- SiO$_{2}$/Si(001) interface (model 2), Si dangling bond (backed by three Si, a centre of the Pb family) near the interface, 1.2 Å into the Si from interface 2, total charge 0, reaction: Si-H + H2O → Si-OH + H2: HISS (remark: one path at one site in one model; not checked against measurements) energy of the initial state relative to the neutral passivated site alone and H2O in the gas 0.47 eV, energy of the final state relative to the neutral passivated site alone and H2O in the gas 0.23 eV
- a Si dangling bond (backed by two N and one O) near the interface of Si4O5N2 on Si(001), 4.1 Å into the amorphous Si4O5N2 from interface 1, total charge 0, reaction: Si-H + H2O → Si-OH + H2: DFT-r2SCAN (remark: one path at one site in one model; an end point may not be fully relaxed; not checked against measurements) energy of the initial state relative to the neutral passivated site alone and H2O in the gas -0.28 eV, energy of the final state relative to the neutral passivated site alone and H2O in the gas -2.21 eV
- Si dangling bond back-bonded to two Si and one O near the interface of the HfO$_{2}$/SiO$_{2}$/Si(001) stack, 0.6 Å into the Si from interface 1, the upper (001) face of Si against SiO2, total charge 0, reaction: Si-Cl + H2O → Si-OH + HCl: DFT-r2SCAN (remark: one path at one site in one model; the bonds that change differ from those named; not checked against measurements) energy of the initial state relative to the neutral passivated site alone and H2O in the gas 1.70 eV, energy of the transition state relative to the neutral passivated site alone and H2O in the gas 2.17 eV, energy of the final state relative to the neutral passivated site alone and H2O in the gas -1.00 eV
- Si dangling bond back-bonded to three Si atoms near the Al$_{2}$O$_{3}$/Si(001) interface, 0.9 Å into the Si from interface 1, the upper (001) face of Si against Al2O3, total charge 0, reaction: Si-H + H2O → Si-OH + H2: HISS (remark: one path at one site in one model; an end point may not be fully relaxed; not checked against measurements) energy of the initial state relative to the neutral passivated site alone and H2O in the gas 0.24 eV
- Si dangling bond (back-bonded to two Ge and one O) near the HfO$_{2}$/SiO$_{2}$/Si$_{0.75}$Ge$_{0.25}$(001) interface with Si$_{0.75}$Ge$_{0.25}$ strained to Si, 0.4 Å into the Si0.75Ge0.25 from interface 4, the lower (001) face of Si0.75Ge0.25 against SiO2, total charge 0, reaction: Si-F + H2O → Si-OH + HF: DFT-r2SCAN (remark: one path at one site in one model; not checked against measurements) energy of the initial state relative to the neutral passivated site alone and H2O in the gas -1.51 eV, energy of the transition state relative to the neutral passivated site alone and H2O in the gas 0.99 eV, energy of the final state relative to the neutral passivated site alone and H2O in the gas 0.58 eV
- C dangling bond (three Si back bonds) near the interface of SiO$_{2}$ with the polar faces of 4H-SiC, 0.8 Å into the 4H-SiC from interface 2, the C face, (000-1), of 4H-SiC against SiO2, total charge 0, reaction: C-F + H2O → C-OH + HF: RPBE (remark: one path at one site in one model; an end point may not be fully relaxed; the reactants have a lower arrangement; not checked against measurements) energy of the initial state relative to the neutral passivated site alone and H2O in the gas 0.36 eV
- threefold-coordinated Ga atom with one dangling bond and three N neighbours, near the interface between SiO$_{2}$ and the polar faces of GaN, 0.7 Å into the GaN from interface 1, the Ga face, (0001), of GaN against SiO2, total charge 0, reaction: Ga-H + H2O → Ga-OH + H2: RPBE (remark: one path at one site in one model; an end point may not be fully relaxed; not checked against measurements) energy of the initial state relative to the neutral passivated site alone and H2O in the gas -1.01 eV
- •Si≡O3 defect near the interface of SiO$_{2}$ on Si-strained Si$_{0.75}$Ge$_{0.25}$(001), 3.6 Å into the amorphous SiO2 from interface 2, total charge 0, reaction: Si-Cl + H2O → Si-OH + HCl: DFT-r2SCAN (remark: one path at one site in one model; the reactants have a lower arrangement; not checked against measurements) energy of the initial state relative to the neutral passivated site alone and H2O in the gas -0.14 eV
- threefold-coordinated Si atom with one dangling bond and three N neighbours, near the interface between Si$_{3}$N$_{4}$ and the polar faces of GaN, 1.0 Å into the amorphous Si3N4 from interface 2, the N face, (000-1), of GaN against Si3N4, total charge 0, reaction: Si-H + H2O → Si-OH + H2: RPBE (remark: one path at one site in one model; not checked against measurements) energy of the initial state relative to the neutral passivated site alone and H2O in the gas 0.66 eV, energy of the transition state relative to the neutral passivated site alone and H2O in the gas 2.40 eV, energy of the final state relative to the neutral passivated site alone and H2O in the gas 1.02 eV
- a Ge dangling bond (backed by three O) near the interface of GeO2 on Ge(001), 3.7 Å into the amorphous GeO2 from interface 2, total charge 0, reaction: Ge-H + H2O → Ge-OH + H2: RPBE (remark: one path at one site in one model; not checked against measurements) energy of the initial state relative to the neutral passivated site alone and H2O in the gas -0.20 eV, energy of the transition state relative to the neutral passivated site alone and H2O in the gas 2.39 eV
- a Ga dangling bond (backed by two As and one O) near the interface of Al2O3 on cation-terminated In0.5Ga0.5As(001), 0.5 Å into the In0.5Ga0.5As from interface 2, the lower cation-terminated (001) face of In0.5Ga0.5As against Al2O3, total charge 0, reaction: Ga-H + H2O → Ga-OH + H2: DFT-r2SCAN (remark: one path at one site in one model; an end point may not be fully relaxed; not checked against measurements) energy of the initial state relative to the neutral passivated site alone and H2O in the gas -0.54 eV